Y3Ir8Cu in #160 was studied in r2SCAN, where its interband part of Im ε(ω) at a photon energy of 3 eV equals 13 and its interband part of Im ε(ω) at a photon energy of 5 eV equals 7.3.
Ba2Cu3As4 in #72 was studied in r2SCAN, where its interband part of Im ε(ω) at a photon energy of 3 eV equals 11 and its interband part of Im ε(ω) at a photon energy of 5 eV equals 8.7.
HgInF in #129 was studied in r2SCAN, where its interband part of Im ε(ω) at a photon energy of 0.5 eV equals 0.00, its interband part of Im ε(ω) at a photon energy of 0.75 eV equals 0.00, its interband part of Im ε(ω) at a photon energy of 1 eV equals 0.01, its interband part of Im ε(ω) at a photon energy of 1.25 eV equals 0.58, its interband part of Im ε(ω) at a photon energy of 1.5 eV equals 2.0 and its interband part of Im ε(ω) at a photon energy of 2 eV equals 16.
YbAuIn2 in #63 was studied in r2SCAN, where its interband part of Im ε(ω) at a photon energy of 3 eV equals 15 and its interband part of Im ε(ω) at a photon energy of 5 eV equals 4.7.